DFT results

[DFT (r2SCAN)] MnRu₅Zr₆ (Immm, no. 71): mean atoms-in-molecules (AIM) charge on Zr = 1.50 e, mean atoms-in-molecules (AIM) charge on Mn = -0.87 e, mean atoms-in-molecules (AIM) charge on Ru = -1.62 e
[r²SCAN+rVV10] CsLiTcBr6 (P312): electron effective mass m* = 8.80 m_0